First-principles data

| compound | system | functional | remark | result |
|---|---|---|---|---|
| amorphous In-Zn-O with In:Zn = 2:1 | In atom (bonded to 5 O; to 6 O without the defect; 2.61 Å from the defect) at an O vacancy (charge +2; the missing O was bonded to 3 In and 1 Zn; nearest metals In at 2.3 Å, In at 2.3 Å, In at 2.6 Å, Zn at 2.7 Å and In at 3.3 Å) | r²SCAN | such values missed their lab check, which had only other elements; a learned potential made the glass; includes a lasting rearrangement of the glass | quadrupole coupling C_Q of ¹¹⁵In 290 MHz; field-gradient asymmetry η 0.51 |
| chlorine-on-oxygen substitutional defect in InGaZnO$_{4}$ (amorphous, 270 K/ps cooling) | - | DD-PBE0 | a learned potential made the glass; not checked against measurements; some of its traps are shallow in r2SCAN, and may ionise in a larger cell | standard deviation over sites of the transition level (+1/-1) 0.19 eV |
| ordered In$_{0.5}$Ga$_{0.5}$As | primary knock-on arsenic atom, CuAu-ordered zinc blende structure, bonded to 2 Ga and 2 In, 144-atom cell at 0 K, kicked about 3° off [1-1-1], 66° from pointing at a bonded neighbour, on a line that passes 2.3 Å from the As atom 3.7 Å ahead | r2SCAN molecular dynamics | not checked against measurements; from the kinematics of one head-on collision with a free atom | minimum H ion energy to give the threshold recoil (for any lasting damage) 198 eV; minimum He ion energy to give the threshold recoil (for any lasting damage) 54.0 eV; minimum B ion energy to give the threshold recoil (for any lasting damage) 23.6 eV; minimum F ion energy to give the threshold recoil (for any lasting damage) 16.1 eV; minimum Ar ion energy to give the threshold recoil (for any lasting damage) 11.5 eV; minimum As ion energy to give the threshold recoil (for any lasting damage) 10.4 eV |
| amorphous In-Ga-O with In:Ga = 1:1 | In atom (bonded to 6 O; 3.90 Å from the defect) at an O vacancy (charge +2; the missing O was bonded to 2 In and 1 Ga; nearest metals In at 2.3 Å, In at 2.4 Å, Ga at 3.3 Å, In at 3.4 Å and In at 3.6 Å) | HSE06 on r2SCAN geometries | such values missed their lab check, which had only other elements; a learned potential made the glass | quadrupole coupling C_Q of ¹¹⁵In -135 MHz |
| amorphous GeSe2 | reaction Ge-Se + H2 → Ge-H + H-Se of one molecule with one Ge-Se bond, at one 2.56 Å bond picked for a low transition state, with the attacked Ge bonded to 2 Se, and the leaving Se to 2 Ge at an angle of 111° to the bond, at the transition state | r2SCAN+rVV10 | a learned potential made the glass; other bonds change too; the highest of 2 saddles; a higher saddle may lie on the way | Bader charge of the attacked Ge 0.75 e; Bader charge of the leaving Se -0.57 e; Bader charge of the molecule's attacking H -0.06 e; Bader charge of the transferred H 0.02 e |
| wurtzite gallium nitride | substitutional Li on the Ga site paired with substitutional Mn on the Ga site, charge +1, spin 1/2, about Cs symmetry, nucleus: Mn with 4 N at 1.72 to 1.83 Å, part of the defect and with the most spin | HSE | transition-metal guests' couplings missed their lab check; the ground state is unsure; may not be the lowest state of this charge; may be spin-contaminated; the orbital term is left out, and may be large | isotropic ⁵⁵Mn hyperfine coupling a -150 MHz; axial ⁵⁵Mn hyperfine coupling b (A∥ = a + 2b) -40.6 MHz |
| non-crystalline TiO$_{2}$ | one N2 molecule, at one cell's bottleneck, in a ring of 5 Ti and 5 O atoms, centred 1.59 Å from the nearest atom of the undisturbed glass, closest contact N to O 2.25 Å | rev-vdW-DF2 on r2SCAN+rVV10 geometries | not checked against measurements; a learned potential made the glass; bonds of the glass change | barrier to permeation (highest point of the easiest path through the glass, relative to the free gas) 3.26 eV; barrier to diffusion (highest point of the easiest path through the glass, relative to the lowest site) 2.79 eV |
| bare Al(111) surface | ordered monolayer of the thiol C4H10S (R-SH → RS* + ½ H2, R = butyl), 3.63 molecules per nm², 1 per cell | rev-vdW-DF2 | not checked against measurements | work function of the uncoated surface 4.25 eV |